Computed values

## pristine W(110), tricarbonyl(trimethylenemethane)ruthenium adsorbed on a full inhibitor layer of trimethoxy(propyl)silane (bound by Si(nPr)(OMe)3 → SiC5H13O2* + CH2O* + ½ H2; 2.0 per nm²), less one molecule per cell,, slab cell with a surface area of 1.48 nm²
r2SCAN+rVV10 results
remark: the adsorbed molecule has taken so much charge that it has all but reacted; the reference layer relaxed to a lower form
closest O···W contact, O of the molecule to W of the surface: 2.11 Å
closest C···W contact, C of the molecule to W of the surface: 2.10 Å
vertical distance of the precursor's Ru above the undisturbed layer's highest heavy atom: -2.8 Å
Bader charge of the adsorbate: -3.01 e